Simulation summary

WC gives the (010) surface of Ba2CaTaO6 in C2/m (8.9 Å film) (remark: doubtful: it includes the strain energy of another functional's geometry) a surface energy of 1.07 J/m².

HSE06 predicts that the (11-20) surface of SrCu3 in P63/mmc (10.4 Å film) (remark: doubtful: it includes the strain energy of another functional's geometry) has a surface energy of 0.89 J/m².

PET-OMAD-S (machine-learned potential) gives Ag1 Ga1 Zn1(110) surface in I4mm, tetragonal (12.2 Å film) a surface energy of 0.49 J/m².

N12 predicts that the (11-20) surface of Zn5S2SeTe2 in R3m (4.0 Å film) (remark: doubtful: it includes the strain energy of another functional's geometry) has a surface energy of 0.11 J/m².

HSE06 gives Ba1 O4 W1(001) surface in P2_1/m, monoclinic (14.6 Å film) a surface energy of 0.37 J/m².

r2SCAN gives Cs1 H1 O7 S2(010) surface in P-1, triclinic (7.6 Å film) a surface energy of 0.10 J/m².

MS-B86bl gives Mo1 Nb2(001) surface in I4/mmm, tetragonal (9.7 Å film) (remark: doubtful: it includes the strain energy of another functional's geometry) a surface energy of 2.70 J/m².

HSE12 predicts that Nb1 Ta2 W3(010) surface in Cmmm, orthorhombic (13.6 Å film) (remark: doubtful: it includes the strain energy of another functional's geometry) has a surface energy of 3.20 J/m².

r2SCAN predicts that the (001) surface of Ti3Al in Pmmn (10.1 Å film) has a surface energy of 2.21 J/m².

HSE06 predicts that the (11-20) surface of RuIr2Si2 in P-3m1 (11.9 Å film) (remark: doubtful: it includes the strain energy of another functional's geometry) has a surface energy of 2.37 J/m².

r2SCAN predicts that Cd1 O6 Te1 Ti1(11-20) surface in P312, trigonal (10.3 Å film) has a surface energy of 1.23 J/m².

MACE-MPA-0 (machine-learned potential) predicts that Ba2 Cu3 O5(010) surface in Immm, orthorhombic (5.9 Å film) has a surface energy of 0.69 J/m².